Simulation summary

(10-11) Mn3Sb2 surface [R-3m], 9.0 Å film; PBEsol (remark: doubtful: the cells may be in different spin or electronic states, so their differences needn't come from the stated change); specific surface energy: 1.21 J/m^2
Sr2TaTiNi2As4 [C222]; PBEsol; mean atomic volume: 19.8 Å³/atom
ZrTiI5Br [Cm]; LDA; calculated band gap: 0.00 eV
Cu4Zn2Sn2SeS7 [P1], close pair; MS0 (remark: doubtful: it includes the strain energy of another functional's geometry); energy of the pair relative to the two isolated defects: -0.024 eV
Ru5Ni3 [P-6m2]; SevenNet-0 (machine-learned potential); elastic stiffness constant C44: 21.55 GPa; Voigt-Reuss-Hill Poisson ratio ν_VRH: 0.435; longitudinal sound speed in the polycrystalline material: 5.290 km/s; transverse sound velocity v_t of the polycrystalline aggregate: 1.798 km/s; Debye temperature from elastic constants: 259.9 K
LaPdGa2Al4 [P4/mmm]; HSEsol; average DOS within approximately ±0.4 eV of the Fermi level: 0.180 states/eV per atom
BaAgSi [Immm]; HISS; calculated band gap: 0.00 eV
RhCoAl2 [Fm-3m], Fe_Co defect, 1 in 8; HSE06; average DOS within approximately ±0.4 eV of the Fermi level: 0.166 states/eV per atom
rock-salt americium phosphide; PBEsol+SOC; average DOS within approximately ±0.2 eV of the Fermi level: 2.125 states/eV per atom; maximum atom-resolved spin moment: 5.631 Bohr magnetons; maximum absolute m_orb over all atomic sites: 1.162 Bohr magnetons
(10-10) Ti6MnP2 surface [P-62m], 17.6 Å film; r²SCAN (remark: doubtful: the reference from which the result counts may be unsound); specific surface energy: 1.66 J/m^2
Ga2B4As3Sb3 [P3m1], Si_B defect (site 3 of 4), 1 in 12; r²SCAN; substitution energy E_sub: 1.19 eV
Be2Zr [P6/mmm]; r²SCAN+D3(BJ); mean atomic volume: 13.4 Å³/atom
(1 1 0) YScZnIn surface [F-43m], 5.0 Å film; MS1; average DOS within approximately ±0.2 eV of the Fermi level: 1.317 states/eV per atom
Nb2CSi [P63/mmc], (11-20) surface, 6.4 Å film; HSE06; work function φ: 3.96 eV
TiPt9Cu2 [P4/mmm], v_Pt^0 defect (site 4 of 4), 48-atom cell; PBEsol; average DOS within approximately ±0.4 eV of the Fermi level: 0.864 states/eV per atom
Mg2Zn5Te7 [Imm2], v_Te^0 defect (site 2 of 4), 28-atom cell, from the pure elements; LDA (remark: doubtful: it includes the strain energy of another functional's geometry); energy of formation: 3.56 eV
WMo2VSe8 [Pmm2], Va_Se^0 defect (next to 2 Mo and 1 V), 24-atom cell; HSE06; average DOS within approximately ±0.4 eV of the Fermi level: 0.100 states/eV per atom; spin polarization near the Fermi level: -33.25 %; total magnetic moment per cell: 1.986 Bohr magnetons; maximum atom-resolved spin moment: 1.683 Bohr magnetons
Ti2ZrMoSe8 [C2/m]; rVV10; heat of formation: -0.93 eV/atom
1T-hafnium diselenide; r²SCAN+D3(BJ); a: 3.744 Å; unit-cell edge length c: 6.199 Å; calculated density: 7.425 g/cm^3; mean nearest-neighbour distance: 2.662 Å; Hf–neighbour distance averaged over the 6 closest atoms: 2.662 Å; vs experimental value: a = 3.748 Å (CdI2 type), density = 7.46 g/cm³
Co2Ga2Ge [P-3m1], Tl_Ga defect, 1 in 12; r²SCAN; substitution energy E_sub: 1.79 eV
HfZr3Au2 [P4mm]; PBEsol; elastic stiffness constant C33: 167.1 GPa; elastic stiffness constant C44: 73.61 GPa; Voigt-Reuss-Hill Poisson ratio ν_VRH: 0.336; longitudinal sound speed in the polycrystalline material: 4.186 km/s; transverse sound velocity v_t of the polycrystalline aggregate: 2.079 km/s; Debye temperature from elastic constants: 254.4 K
(0 0 1) LaZrTe3 surface [C2/m], 9.4 Å film; r²SCAN+SOC; average DOS within approximately ±0.2 eV of the Fermi level: 0.568 states/eV per atom
La2Pd2Au3 [C2/m]; PET-OMAD-S (machine-learned potential); mean atomic volume: 21.1 Å³/atom
(1 1 0) Y2NiF8 surface [C2/m], 5.5 Å film; HSE06; maximum atom-resolved spin moment: 1.788 Bohr magnetons